Computed values

1. CCHC* dissociation into CHC* and C* on Rh(211): optB88-vdW//rev-vdW-DF2 (remark: the same calculation in rev-vdW-DF2 missed its lab check) reaction barrier measured from the adsorbed reactant 1.21 eV
2. surface dissociation step CH2NH2* + * → CHNH2* + H* on Co/Si-terminated CoSi2(110): optB88-vdW//rev-vdW-DF2 (remark: the same calculation in rev-vdW-DF2 missed its lab check) reaction barrier measured from the adsorbed reactant 1.23 eV